Calculated properties

With r²SCAN+rVV10, we obtain for a single Cu adatom on one layer of pseudomorphic Pd on Cu(111) (remark: this method missed its lab check on metal adatoms; the added element's arrangement is assumed; one such structure, met by chance) an adsorption energy relative to the gas-phase atom after incorporation into or restructuring of the surface of -3.482 eV.